DFT results

MnAsSe$_3$(010) (space group C2/m, monoclinic) / r2SCAN+rVV10 / surface energy: 0.23 J/m²